## YCoGa5 (space group P4/mmm), at 6 GPa
PBE results
remark: without LO-TO splitting
highest-frequency Γ mode without LO–TO splitting: 275 cm⁻¹

## trigonal scandium bismuth aluminum oxide ScBiAl2O6 (space group P-3m1, trigonal)
PET-OMat-S (machine-learned potential) results
remark: without LO-TO splitting
highest-frequency Γ mode without LO–TO splitting: 808 cm⁻¹

## tetragonal barium strontium zirconium oxide BaSrZr2O6 (space group P4/mmm, tetragonal)
PBEsol results
conduction-band effective mass: 0.47 m_e

## hexagonal Au3Ag3Ga2 intermetallic (space group P-6m2, hexagonal)
PET-OMat-S (machine-learned potential) results
volume per atom: 17.6 Å^3/atom

## monoclinic tantalum niobium oxide TaNbO5 (space group Pm, monoclinic), +2% strain along [001], no Poisson relaxation
LDA results
remark: doubtful
hole eff. mass (directional harmonic avg.): 2.027 m_e

## tetragonal gold chloride AuCl (space group I4/mmm, tetragonal)
r²SCAN+D3(BJ) results
volume per atom: 21.2 Å^3/atom

## tetragonal Mg2LiNi3In2 intermetallic (space group P-4m2, tetragonal)
PBEsol results
remark: doubtful: the cell isn't fully relaxed
DOS at the Fermi level: 0.479 states/eV per atom

## cubic cerium boride CeB6 (space group Pm-3m, cubic)
SevenNet-l3i5 (machine-learned potential) results
min. optical phonon freq. at Γ (imag. as negative): 151.4 cm⁻¹